hexagonal TaN (tantalum nitride) (P6̄m2, No. 187), WC-type, equibiaxial tensile strain in the (101̄0) plane, relaxed along the plane normal by RPBE => mean in-plane true stress σ_∥ (biaxial ε = 12%) 49.5 GPa, mean in-plane true stress σ_∥ (biaxial ε = 14%) 51.0 GPa, mean in-plane true stress σ_∥ (biaxial ε = 15%) 51.0 GPa, mean in-plane true stress σ_∥ (biaxial ε = 16%) 50.5 GPa, mean in-plane true stress σ_∥ (biaxial ε = 17%) 49.3 GPa, mean in-plane true stress σ_∥ (biaxial ε = 18%) 37.1 GPa
free pair of neutral molybdenum and xenon atoms, zero of energy at infinitely separated atoms, lowest electronic state obtained by scalar-relativistic ωB97M-V (remark: not checked against measurements) => interaction energy ΔE_int at 1.4 Å 60.31 eV, interaction energy ΔE_int at 1.5 Å 40.95 eV, interaction energy ΔE_int at 1.6 Å 27.95 eV, interaction energy ΔE_int at 1.8 Å 13.12 eV, interaction energy ΔE_int at 2 Å 6.206 eV, interaction energy ΔE_int at 2.2 Å 3.056 eV